Computed values

Within EV93, MgGa2O4 (R3m) is found to have a mean electronic dielectric constant ε_∞ of 3.596, a static refractive index n(0) averaged over directions of 1.896 and a Δn (n_e − n_o) of -0.038. In experiments on MgGa2O4 (spinel, Fd-3m), the refractive index is 2 (single crystal, at 300 nm, ellipsometry).
magnesium silver gallium selenide (Mg2AgGaSe4) (I-42m) was studied in DFT-PBEsol, where its mean electronic dielectric constant ε_∞ equals 6.529 and its static refractive index n(0) averaged over directions equals 2.555.